{"formula": "Cr2Ti3C2N3", "sg": "I4mm", "case": "at 8 GPa", "xc": "GGA-PBEsol", "volume per atom [Å3/atom]": 9}
{"formula": "TlPdSr", "sg": "P-62m", "xc": "GGA-PBEsol", "ρ_calc [g/cm³]": 8.966, "average nearest-neighbor distance [Å]": 2.996, "lattice constant a [Å]": 7.860, "lattice parameter c [Å]": 4.137, "avg. NN distance at the Tl site (12 neighbors) [Å]": 3.277}
{"formula": "Mg2HgZn2Te5", "sg": "R3m", "xc": "HSE06", "calculated VBM–CBM gap [eV]": 1.4}
{"formula": "Co2Fe3Mn2", "sg": "I4mm", "xc": "PET-OMat-S (machine-learned potential)", "enthalpy of formation [eV per atom]": 0.0}